First-principles data

- hydroxylated monoclinic ZrO2(-111), with 4.5 bridging OH per nm², MoO2Cl2 adsorbed on a full inhibitor layer of trimethoxy(propyl)silane (bound by Si(nPr)(OMe)3 + H* → SiC5H13O2* + CH4O; 2.3 per nm²), 1.33 nm² cell: optB88-vdW//r2SCAN+rVV10 (remark: not checked against measurements; includes a rearrangement of the surface) ΔE_ads for the molecularly adsorbed state (negative = stable) -0.38 eV